With M11-L, we obtain for NaScS2 (No. 160) (remark: doubtful) a CBM effective mass of 1.17 mₑ.
Calculations on Hf3S4Se2 (Cm) with rVV10 (remark: doubtful) yield a CBM effective mass of 0.58 mₑ.
With PBEsol, we obtain for K2VMnF6 (No. 225) a CBM effective mass of 0.53 mₑ.
With BLYP, we obtain for PdTl2Br6 (No. 225) a CBM effective mass of 0.47 mₑ.
Calculations on LiAg3ZrSe4 (P-43m) with LDA+U yield a CBM effective mass of 0.23 mₑ.
Calculations on Cd2Hg2SSeTe2 (No. 38) with HSE06 yield a CBM effective mass of 0.06 mₑ.
With r2SCAN+D3(BJ), we obtain for Mo3S2SeTe3 (Cm) a CBM effective mass of 0.60 mₑ.
Calculations on MgGePAs (No. 24) with LDA yield a CBM effective mass of 0.12 mₑ.
Calculations on MgLu2HfO6 (No. 146) with mBEEF yield a CBM effective mass of 0.52 mₑ.
Calculations on Be4SO3 (No. 215) with HSE06 yield a CBM effective mass of 0.44 mₑ.
With HLE16, we obtain for Mg6SeS5 (No. 189) a CBM effective mass of 0.26 mₑ.
With PBEsol, we obtain for NaH2I (No. 59) a CBM effective mass of 0.38 mₑ.